Calculated properties

## B₆ReVW in R3̄m, #166
r2SCAN+rVV10 results
bulk modulus: 329 GPa

## MgHgCd2S4 in I-42m
r2SCAN meta-GGA results
bulk modulus: 60 GPa

## GaNOZn in P3m1, #156
r2SCAN meta-GGA results
bulk modulus: 174 GPa

## Cs₂NiTe₂ in C2, #5
r2SCAN+rVV10 results
bulk modulus: 13 GPa

## C₃HfTa₂ in Immm, #71
r2SCAN meta-GGA results
bulk modulus: 309 GPa

## Zn4Be3Si3O13 in P-43n
r2SCAN meta-GGA results
bulk modulus: 145 GPa

## TiW in Cmmm, #65
r2SCAN meta-GGA results
bulk modulus: 202 GPa

## B₆HfMg₂ in P6/mmm, #191
r2SCAN meta-GGA results
bulk modulus: 175 GPa

## SSc₂Si in I4₁/amd, #141
r2SCAN meta-GGA results
bulk modulus: 89 GPa

## O₈Pt₃Sn in Pm, #6
r2SCAN meta-GGA results
bulk modulus: 84 GPa

## Al₃Ga₄I₁₆Tl in P1, #1
r2SCAN meta-GGA results
bulk modulus: 6 GPa

## Hf₃O₁₂Tb₄ in P1̄, #2
r2SCAN meta-GGA results
bulk modulus: 178 GPa

## Ru2TiSi in Fm-3m
r2SCAN meta-GGA results
bulk modulus: 266 GPa

## NaNpO₆Sb in P312, #149
r2SCAN meta-GGA results
bulk modulus: 58 GPa

## AlBiTeZn in P3m1, #156
r2SCAN+rVV10 results
bulk modulus: 48 GPa

## Cd₅Cs₂Se₈Sn in C2/c, #15
r2SCAN meta-GGA results
bulk modulus: 28 GPa

## WNiB2 in Pnma
r2SCAN meta-GGA results
bulk modulus: 326 GPa

## Al₂CsF₉Fe in C2/c, #15
r2SCAN meta-GGA results
bulk modulus: 67 GPa

## Hf₆N₁₅Sc₈Zn in C2/m, #12
r2SCAN meta-GGA results
bulk modulus: 235 GPa

## C₄NNb₅ in R3m, #160
r2SCAN meta-GGA results
bulk modulus: 312 GPa

## Cu₂LiSb₂Sr in P3̄m1, #164
r2SCAN meta-GGA results
bulk modulus: 57 GPa

## Ir2Si3Te3 in R-3
r2SCAN meta-GGA results
bulk modulus: 115 GPa

## LaO₂₄Sr₇Ta₆V₂ in R3, #146
r2SCAN meta-GGA results
bulk modulus: 170 GPa

## Ag8SF6 in R-3
r2SCAN meta-GGA results
bulk modulus: 72 GPa

## Co₂F₂O₃Te in Pnma, #62
r2SCAN+U results
bulk modulus: 81 GPa

## cinnabar-type HgSe in P3₂21, #154
r2SCAN+D4 results
bulk modulus: 20 GPa
expt.: HgSe (zincblende, F-43m): bulk modulus 50 GPa

## inverse trirutile O₆V₂W
r2SCAN+U+rVV10 results
bulk modulus: 232 GPa

## Ba₂CdO₆Ta in Fm3̄m, #225
r2SCAN+rVV10 results
bulk modulus: 132 GPa

## CuScTe2 in P-3m1, no spin
r2SCAN+rVV10 results
bulk modulus: 68 GPa

## AgFeGe₂O₆ in C2/c, #15
r2SCAN+U results
bulk modulus: 113 GPa

## Ag₂CaSi₂ in Pmma, #51
r2SCAN meta-GGA results
bulk modulus: 80 GPa

## As₄Co₄Na₃ in I4̄3m, #217
r2SCAN meta-GGA results
bulk modulus: 77 GPa